Compound, Space group, Case, Functional, max. stable charge state q [e], Lowest stable charge state [e]
wurtzite CdSe, No. 186, Mo on the Cd site, HSE06, 2, 0.00